First-principles data

Crystal	Symmetry	Method	Result
YAlF$_{6}$	Fm$\bar{3}$m, #225	r2SCAN	elastic constant C$_{11}$ 254 GPa; elastic constant C$_{12}$ 23.6 GPa; elastic constant C$_{44}$ 19.9 GPa
NiPtGa	C2/m	r2SCAN	elastic constant C$_{44}$ 96.2 GPa; elastic constant C$_{55}$ 46.7 GPa; elastic constant C$_{66}$ 88.8 GPa; elastic constant C$_{15}$ 0.9 GPa; elastic constant C$_{25}$ -2.0 GPa; elastic constant C$_{35}$ -11.4 GPa
NbW3Mo2	Imma	r2SCAN	elastic constant C$_{44}$ 110 GPa; elastic constant C$_{55}$ 160 GPa; elastic constant C$_{66}$ 114 GPa
CuInS$_{2}$	Pna2$_{1}$, #33	r2SCAN	elastic constant C$_{44}$ 23.6 GPa; elastic constant C$_{55}$ 21.6 GPa; elastic constant C$_{66}$ 26.8 GPa